Calculated properties

With DFT-PBE, we obtain for CsSnClIBr (P4/mmm) a calculated minimum vertical band gap of 0.439 eV.

With DFT (LDA), we obtain for AuScZr2O6 (Pmm2) a calculated minimum vertical band gap of 1.733 eV.

With hybrid DFT (HSE06), we obtain for brucite MgH2O2 a calculated minimum vertical band gap of 6.393 eV.

Calculations on monoclinic YLiO2 (#14) (-1.2% isotropic strain within the (001) plane) with HSE06@PBE yield a calculated minimum vertical band gap of 5.791 eV.